First-principles data

compound; system; theory; remark; new H-Ge bond length in the product [Å]; new Si-Ge bond length in the product [Å]
otherwise clean Ge(001)-2×1; "reaction SiHCl2* → SiCl2* + H* (decomposition of an adsorbed fragment; the group's H moves to a surface Ge atom that is bonded to its site, and its Si atom bonds to a surface Ge atom that is bonded to its site) at neighbouring atoms of two dimers in one row (Ge-SiHCl2 and Ge-H), 2.56 nm² cell"; r²SCAN+rVV10; the reference surface relaxed to a lower form; 1.54; 2.39